Simulation summary

Compound	Space group	System	Method	DOS within ~0.2 eV of E_F [states/eV per atom]
Ba1 In2 Ir1	R3m	(11-20) face, 9.3 Å thick film	HSEsol	0.664
Ga1 Ni3 Te2	P63/mmc	2D slab, 2 monolayers	DFT-LDA	0.636